Calculated properties

- monoclinic gallium(III) oxide, vanadium incorporated on the gallium sublattice, Ga site in a shell of 6 O, mean radius 2.00 Å, charge states +2 and +1 with net moments of 0 μB and 1 μB respectively, the +2 state being metastable: DD-r2SCAN (remark: such values missed their lab check) classical (Franck-Condon) emission energy for radiative electron capture at charge +2 2.81 eV, E_abs for electron photoemission to the conduction band from q = +1 (vertical) 5.34 eV
- amorphous mixed oxide of indium, gallium and zinc in the atomic proportions 1:3:2, Ga atom (bonded to 5 O and 1 H; to 5 O without the defect; 2.15 Å from the defect) at an O vacancy holding two H (charge +2; as one H on metal and a hydroxyl; the missing O was bonded to 1 Ga and 3 Zn; nearest metals Zn at 1.8 Å, Zn at 1.9 Å, Ga at 2.2 Å, Zn at 2.9 Å and Ga at 3.3 Å): DFT-r2SCAN (remark: such values missed their lab check; a learned potential made the glass) gallium-71 quadrupolar coupling C_Q 31.1 MHz, η_Q 0.11
- alpha-cristobalite SiO2 (101) surface carrying 4.9 × 10¹⁴ single silanols/cm², band of the Hf-O stretch of O bonded to Ge and Hf (mixed with the skeletal bend at Ge bonded to four O; one mode per cell) at the reacting site after the step Ge-O-H* + Hf(NMe2)4 → Ge-O-Hf(NMe2)3* + HNMe2 (earlier: GeCl4 binds at O-H and loses Cl as HCl, then H2O replaces the grafted group's Cl with OH, releasing HCl (three times)), 1.6 nm² surface cell: r2SCAN+rVV10 (remark: the product may have lower forms; less sure, as it couples to atoms that were held) assigned motion's contribution to the vibrational band 49 %
- GeSe with an amorphous structure, reaction Ge-Se + CH3OH → Ge-OCH3 + H-Se of one molecule with one Ge-Se bond, at one 2.58 Å bond picked as typical, with the attacked Ge bonded to 2 Se and 1 Ge, and the leaving Se to 3 Ge at angles of 92° and 93° to the bond: r2SCAN+rVV10 (remark: a learned potential made the glass; other bonds change too; includes a lasting rearrangement of the glass) zero-point energy correction to the transition-state energy relative to the free gas and the empty glass -0.08 eV, ZPVE contribution to the reaction energy ΔE_r (w.r.t. the gas-phase reactant and guest-free glass) -0.03 eV